{"formula": "amorphous Ga-Zn oxide (Ga:Zn = 2:1)", "case": "H atom (neighbours Ga at 1.56 Å (which has 3 O); nearest O at 2.58 and 2.75 Å) at interstitial H (charge -1; as H on metal; nearest metals Ga at 1.6 Å, Ga at 2.7 Å, Zn at 3.0 Å, Zn at 3.0 Å and Ga at 3.1 Å)", "xc": "HSE06 on r2SCAN geometries", "remark": "such values missed their lab check, which had only other elements; a learned potential made the glass; usually not the lowest form at this charge", "quadrupole coupling C_Q of ²H [MHz]": 0.079, "field-gradient asymmetry η": 0.05}